Computed values

Crystal; Symmetry; System; Method; Remark; Strain perpendicular to both the pulling direction and [2-1-10] at 11.2% axial extension [%]; Strain perpendicular to both the pulling direction and [2-1-10] at 12.5% axial extension [%]; Strain perpendicular to both the pulling direction and [2-1-10] at 15% axial extension [%]; Strain perpendicular to both the pulling direction and [2-1-10] at 17.5% axial extension [%]
Ru; P63/mmc, hexagonal; ordered alloy with tin at a site fraction x = 1/16 on the ruthenium sublattice, neutral Ru15Sn cell of symmetry P-6m2, in tension along [0001], other stresses relaxed; r2SCAN; run without spin, though a magnetic state lies lower at the highest stress; -2.2; -2.4; -2.8; -3.2